First-principles data

1. PdF<sub>5</sub> [No. 15]: r2SCAN+D3(BJ) lattice constant a 9.259 Å, lattice constant b 4.825 Å, lattice constant c 7.029 Å
2. HgZnSSe(010) [No. 6], 10.1 Å thick layer: DFT-PBEsol surface energy 0.24 J/m²
3. LaCu<sub>2</sub>InGe(100) [No. 129], 6.4 Å thick layer: DFT-PBEsol surface energy 1.31 J/m²
4. Al<sub>7</sub>P<sub>3</sub>AsSb<sub>3</sub> [No. 160], substitutional sulfur on the phosphorus site (site 2 of 3), 1-in-9 replacement: DFT-PBEsol (remark: doubtful: it relaxed to a cell whose proportions differ from the given one's by over 8%) substitution energy 0.17 eV
5. LiMoOsAl(110) [No. 216], 4.3 Å thick layer: MS-PBEl work function 3.68 eV
6. Sc<sub>3</sub>RhPt<sub>3</sub> [No. 148]: DFT-HSE06 density of states within about 0.4 eV of the Fermi level 0.378 states/eV per atom
7. TaPt<sub>9</sub>Ga<sub>2</sub> [No. 123], neutral missing gallium atom, 24-atom supercell, referenced to the pure elements: r2SCAN+SOC (remark: doubtful: it includes the strain energy of another functional's geometry) formation energy 2.38 eV
8. Hf<sub>2</sub>Au<sub>3</sub> [No. 139]: PET-OMat-S (machine-learned potential) (remark: without LO-TO splitting) highest zone-center phonon frequency 130 cm⁻¹
9. Ga<sub>2</sub>AlAs<sub>2</sub>Sb [No. 6], neutral missing arsenic atom (site 4 of 4), 24 atoms per supercell: DFT-r2SCAN (remark: doubtful) net spin moment of the cell 0.480 μB, largest spin moment on one atom 0.042 μB
10. Ag<sub>2</sub>AlBSe<sub>4</sub>(100) [No. 82], 5.8 Å thick layer: mBEEF calculated smallest direct gap 2.026 eV
11. CoPt<sub>2</sub>Al<sub>4</sub> [No. 10]: DFT-r2SCAN formation energy -0.84 eV per atom
12. BaCuGa2 [Cmcm], (001) surface, 3.5 Å film: DFT-PBEsol density of states within about 0.2 eV of the Fermi level 0.908 states/eV per atom
13. CsCuS [No. 63], substitutional phosphorus on the sulfur site, 1-in-12 replacement: r2SCAN+rVV10 net spin moment of the cell 1 μB, largest spin moment on one atom 0.283 μB
14. ZrV<sub>3</sub>C<sub>4</sub>(11-20) [No. 166], 7.5 Å thick layer: DFT-r2SCAN mean distance to the nearest neighbour 2.026 Å, distance between the film's outermost nuclei 6.363 Å, shortest distance between two atoms 1.912 Å
15. Ti<sub>2</sub>CrPt<sub>2</sub>CuAl<sub>2</sub> [No. 115], substitutional zirconium on the titanium site, 1-in-8 replacement: DFT-r2SCAN density of states within about 0.4 eV of the Fermi level 0.452 states/eV per atom
16. CaWO<sub>4</sub> [No. 88], substitutional manganese on the calcium site, 1-in-8 replacement: WC net spin moment of the cell 5 μB, largest spin moment on one atom 4.656 μB
17. Sc4Ru2NiGa [R-3m]: DFT-PBEsol density of states within about 0.4 eV of the Fermi level 0.548 states/eV per atom
18. KBa3Nb4O12 [P4/mmm], Cl substituting for O (site 3 of 3), 1 in 24: DFT-r2SCAN substitution energy 4.48 eV
19. Pt<sub>2</sub>Ni<sub>8</sub>Ga(100) [No. 12], 12.3 Å thick layer: DFT-HSE06 net magnetic moment 0.69 μB per atom
20. K2ZnSi2O6 [C2221], P substituting for O (site 4 of 4), 1 in 24: DFT-HSE06 lattice constant a 6.494 Å, lattice constant b 9.731 Å, lattice constant c 10.50 Å, mean distance from the doped site to its nearest neighbour 2.194 Å, change in volume per atom 3.656 %
21. Sc2V2O7 [C2/m], Mn substituting for Sc, 1 in 6: DFT (LDA) net spin moment of the cell 10 μB, largest spin moment on one atom 4.504 μB
22. cubic In<sub>2</sub>Ge<sub>2</sub>O<sub>7</sub>, substitutional phosphorus on the oxygen site (2-fold site), 1-in-28 replacement: MACE-MPA-0 (machine-learned potential) substitution energy 5.63 eV
23. MgYCo<sub>2</sub>Cu<sub>2</sub> [No. 44]: DFT-PBEsol (remark: doubtful: the cell and its end members may not have kept one structure) energy of mixing from MgYCu4 and MgYCo4 in the F-43m structure 36.54 meV/atom
24. MgZnO<sub>2</sub> [No. 26], neutral missing oxygen atom (site 1 of 2), 32 atoms per supercell: DFT-r2SCAN mean outward shift of the defect site's first shell of neighbours -0.119 Å, largest shift of a host atom 0.299 Å